amorphous 3:1:1 indium-gallium-zinc oxide, O atom (bonded to 2 In and 1 Zn; 2.79 Å from the defect) at an O vacancy (charge +2; the missing O was bonded to 3 In and 1 Zn; nearest metals In at 2.5 Å, In at 2.6 Å, Zn at 2.7 Å, In at 2.9 Å and In at 3.4 Å) by LAK on r2SCAN geometries (remark: such values missed their lab check; a learned potential made the glass) => quadrupole coupling C_Q of ¹⁷O 2.62 MHz
amorphous In-Ga-Zn oxide (In:Ga:Zn = 2:3:1), O atom (bonded to 2 In, 1 Ga and 1 Zn; 2.68 Å from the defect) at an O vacancy (charge 0; the missing O was bonded to 2 In and 2 Ga; nearest metals Ga at 1.6 Å, In at 1.8 Å, In at 2.5 Å, Ga at 2.8 Å and Zn at 2.9 Å) by LAK on r2SCAN geometries (remark: such values missed their lab check; a learned potential made the glass) => quadrupole coupling C_Q of ¹⁷O 4.52 MHz